First-principles data

Formula & Space group & System & Functional & Remark & Result & experimental value \\
\hline
Sc4Y3LaO12 (1 0 0) & Pm, #6 & - & r2SCAN meta-GGA & - & E_surf 1.48 J/m2 & - \\
ScNi2Ge & Fm-3m & (110) surface & the study of adsorption in HSE06+D4 (starting from r2SCAN's structures) & - & adsorption energy ΔE_O calculated with HSE06+D4 -2.01 eV & - \\
GaHo3O6 & Cmc21, #36 & - & HSE06 hybrid DFT & 4f moments left out & magnetic moment per atom 0.00 μ_B/atom & - \\
Al2TiO5 & Cmc21 & (110) surface, on: anion & r2SCAN+U & - & E_ads(H) on an anion -0.12 eV & - \\
Cu15Ni & P-6m2, #187 & Cl_{i} defect & r2SCAN meta-GGA & - & binding energy for single-Cl insertion -3.49 eV; volume occupied by a single inserted Cl atom 26.1 Å³; net cell magnetic moment change ΔM for one added Cl atom 0.00 μB & - \\
NbNi4Rh & F-43m & - & r2SCAN meta-GGA & - & crystallographic density Dx 9.91 g/cm^3; energy relative to the most stable decomposition products -9 meV per atom; energy of cohesion 5.34 eV atom⁻¹; total density of states (TDOS) at EF 0.61 per eV per atom & - \\
In2AgNaSe4 & I-4, #82 & - & r2SCAN meta-GGA & - & B0 40 GPa & - \\
AuTeO3Br & P-1, #2 & - & r2SCAN+rVV10 & - & magnetic moment per atom 0.00 μ_B/atom & - \\
B8 aluminium arsenide & - & - & r2SCAN+rVV10 & - & ΔHf -0.32 eV atom⁻¹ & AlAs (F-43m): formation enthalpy = -27.8 kcal/mol (298 K) \\
Zr3SiO8 & I-42m, #121 & B_{i} defect & r2SCAN meta-GGA & - & volume occupied by a single inserted B atom 17.4 Å³; net cell magnetic moment change ΔM for one added B atom 1 μB & - \\
MgSrGe (1 0 1) & Pnma, #62 & - & the study of adsorption in BEEF-vdW (on RPBE's structures) & - & standard deviation of the hydrogen adsorption energy over the BEEF-vdW ensemble 0.17 eV; σ(E_ads) of CO from the BEEF-vdW ensemble 0.31 eV; standard deviation of E_ads(H) − E_ads(CO) over the BEEF-vdW ensemble 0.24 eV & - \\
V2NbC2 & R-3m, #166 & temperature: 1600 & PET-MAD, by classical dynamics & - & mean CLTE, 300 K to 1600 K (MD, universal potential) 8.0 10⁻⁶/K & - \\
NiCo2Ge2 & Pmma, #51 & - & r2SCAN meta-GGA & - & ΔHf -0.12 eV atom⁻¹ & - \\
beta′-molybdic oxide & - & neutral V_{O} defect, at the O-rich extreme & r2SCAN meta-GGA & - & formation enthalpy 2.63 eV & - \\
niobium monophosphide (10-11) & P-6m2, #187 & - & r2SCAN meta-GGA & - & Ead (intact CH4, r2SCAN) -0.19 eV & - \\
Rh2NdP & Cmcm, #63 & - & r2SCAN meta-GGA & 4f moments left out & magnetic moment per atom 0.00 μ_B/atom & - \\
Ba3Al2Ge3 & Cmcm & (010) surface & DFT (PBEsol) & - & E_surf 0.28 J/m2 & - \\
2Ha-tantalum(IV) selenide & - & spin-unpolarized & r2SCAN+rVV10 & - & crystallographic density Dx 8.50 g/cm^3; energy of cohesion 5.51 eV atom⁻¹; total density of states (TDOS) at EF 0.806 per eV per atom & TaSe2 (2H, P63/mmc): density = 8.669 g/cm³ \\
MgPbI4 & P2/m, #10 & - & r2SCAN+rVV10 & - & volume 38.5 Å³ per atom & - \\
InCuTeS & I212121, #24 & - & HSE06+D3 & - & ΔHf -0.43 eV atom⁻¹ & - \\
Sc16O15 (10-14) & R-3m, #166 & - & r2SCAN meta-GGA & - & Ead (intact H2, r2SCAN) -0.13 eV & - \\
cubic spinel cobalt ferrite & - & start: r²SCAN+U & G0W0@r2SCAN+U & - & QP energy gap Eg (G0W0, r2SCAN+U starting point) 1.76 eV; smallest same-spin direct gap from G0W0 on top of r²SCAN+U 2.78 eV; CBM exchange splitting (G0W0, r²SCAN+U starting point) 2.14 eV; exchange splitting of the valence band maximum from G₀W₀ on top of r²SCAN+U 1.02 eV & - \\
Sc3S & Cmcm, #63 & - & r2SCAN+rVV10 & - & calculated bandgap energy 0.00 eV & - \\
Ni7CuS16 & P-1, #2 & - & HSE06 hybrid DFT & - & ΔHf -0.54 eV atom⁻¹ & - \\
BiZnNi & F-43m, #216 & - & r2SCAN meta-GGA & - & crystallographic density Dx 9.92 g/cm^3; energy relative to the most stable decomposition products 153 meV per atom; energy of cohesion 2.82 eV atom⁻¹; total density of states (TDOS) at EF 0.34 per eV per atom & - \\
AlGa2AsSe3 & Cm, #8 & - & r2SCAN+rVV10 & - & elastic shear modulus 29 GPa; Young's modulus E 72 GPa & - \\
Ba & Im-3m & (310) surface & r2SCAN meta-GGA & - & E_surf 0.36 J/m2 & - \\
PtTiSi & Pnma, #62 & neutral V_{Ti} defect & r2SCAN meta-GGA & - & total magnetic moment difference (cell with one vacancy minus perfect cell) 0.00 μB & - \\
PbY2O2 & I4/mmm & - & DFT (PBEsol) & - & ΔHf -2.63 eV atom⁻¹ & - \\
SnPt2Sb2Te & P21, #4 & - & r2SCAN meta-GGA & - & volume 23.2 Å³ per atom & - \\
Cu2ZrP2 & P-3m1, #164 & - & DFT (PBEsol) & - & calculated bandgap energy 0.00 eV & - \\
Sn2MgBa & Pnma, #62 & - & r2SCAN meta-GGA & - & volume 31.8 Å³ per atom & - \\